First-principles data

Formula, Symmetry, Case, Method, Remark, Result
Sr3V2O8, R-3m, "Al substituting for V, 12.5% Al", TASK, -, net spin moment of the cell 2 μB
wurtzite ZnTe, "P6₃mc, No. 186", "Fe atom occupying a Zn lattice site, x_Fe = 25%", SCAN+rVV10, "doubtful: the moment doesn't fit the electron count, so bands are partly filled on this k-mesh", net spin moment of the cell 3.889 μB; largest spin moment on one atom 3.372 μB
LiNbO3-type MgTiO3, R3c, "In substituting for Mg, 1 in 8", PBEsol+U, -, net spin moment of the cell 1 μB; largest spin moment on one atom 0.182 μB
BeO, "P4₂/mnm, No. 136", "Pt atom occupying a Be lattice site, x_Pt = 6.25%", r2SCAN, -, net spin moment of the cell 2 μB; largest spin moment on one atom 1.078 μB
Rb2TeBr4I2, I4/m, "Se substituting for Br, 1 in 20", r2SCAN+rVV10, -, net spin moment of the cell 1 μB; largest spin moment on one atom 0.549 μB
SiO₂, "Ibam, No. 72", "Be atom occupying a Si lattice site (site 2 of 2), 1 out of 12", r2SCAN, -, net spin moment of the cell 2 μB; largest spin moment on one atom 0.393 μB
cubic SnBaO₃, -, "Fe atom occupying a Sn lattice site, 1 out of 8", PBEsol, -, net spin moment of the cell 4 μB; largest spin moment on one atom 3.152 μB
Ca₃AsP₂, "P-62m, No. 189", "Ga atom occupying an As lattice site, 1 out of 6", LDA, "doubtful: the moment doesn't fit the electron count, so bands are partly filled on this k-mesh", net spin moment of the cell 1.731 μB; largest spin moment on one atom 0.215 μB
zircon-type VGdO₄, -, "Cl atom occupying an O lattice site, 1 out of 24", r2SCAN, -, net spin moment of the cell 43 μB; largest spin moment on one atom 6.937 μB
AlGaCu₂O₄, "Pmma, No. 51", "neutral Ga vacancy, supercell of 32 atoms", r2SCAN, -, net spin moment of the cell 3 μB; largest spin moment on one atom 0.268 μB
thortveitite-type In₂Ge₂O₇, "C2/m, No. 12", "W atom occupying an In lattice site, 1 out of 6", r2SCAN+rVV10, -, net spin moment of the cell 2.923 μB
hexagonal InN, -, "Mn atom occupying an In lattice site, x_Mn = 4.17%", PBEsol, "doubtful: the moment doesn't fit the electron count, so bands are partly filled on this k-mesh", net spin moment of the cell 3.75 μB; largest spin moment on one atom 2.868 μB
beta-AlCuCl₄, -, "Te atom occupying a Cl lattice site (site 1 of 4), 1 out of 16", PBEsol, -, net spin moment of the cell 1.001 μB; largest spin moment on one atom 0.347 μB
Sn₂Ge₃Si₃, "Amm2, No. 38", "neutral H interstitial, supercell of 32 atoms", TM, doubtful, net spin moment of the cell 0.334 μB; largest spin moment on one atom 0.054 μB
Al₆GaScN₈, "Pm, No. 6", "neutral N vacancy (site 2 of 8), supercell of 32 atoms", PBEsol, doubtful, net spin moment of the cell 0.125 μB; largest spin moment on one atom 0.015 μB
Cd₂MgSSe₂, "Cm, No. 8", "Bi atom occupying a Se lattice site (site 4 of 4), 1 out of 12", PBEsol, -, net spin moment of the cell 1 μB; largest spin moment on one atom 0.260 μB